DFT results

When elpasolite Cs2NaScF6 [Fm-3m] is calculated with r²SCAN+rVV10, the mass per unit volume is 4.44 g/cm3, the energy relative to the most stable decomposition products is -40 meV/atom and the cohesive energy E_c is 4.86 eV atom⁻¹.